Simulation summary

When KNaSrSn (F-43m) is calculated with TASK, the hole mass (harmonic mean over directions) is 0.612 m_e.

We ran PBEsol on In3Tl2Br3I2 (C2/m) and found that its hole mass (harmonic mean over directions) is 0.293 m_e, its shear modulus (Hill average) is 5.32 GPa, its Young's modulus (Hill average) is 14.39 GPa, its highest zone-centre vibration of the computed cell is 95.39 cm⁻¹, its energy of mixing from Tl5Br3I2 and In5Br3I2 in the C2/m structure is 1.116 meV/atom and its Poisson's ratio (Hill average) is 0.353.

We ran optPBE-vdW on Al4GaAs3Sb2 (R3m) and found that its hole mass (harmonic mean over directions) is 0.167 m_e.

When Tl3ClBr2 (P-3m1) is calculated with PBEsol+SOC (remark: doubtful), the hole mass (harmonic mean over directions) is 0.342 m_e.

When SnTiS4 (P3m1) is calculated with rVV10, the hole mass (harmonic mean over directions) is 0.798 m_e.

When GaB2As2Sb (P3m1) is calculated with r2SCAN, the hole mass (harmonic mean over directions) is 0.177 m_e.

When barium aluminum tantalate (Fm-3m) is calculated with AM05 (remark: doubtful), the hole mass (harmonic mean over directions) is 1.199 m_e.

We ran r2SCAN on In6P3As2Sb (P-4m2) (remark: doubtful: the gap is so narrow that the bands may be inverted) and found that its hole mass (harmonic mean over directions) is 0.070 m_e.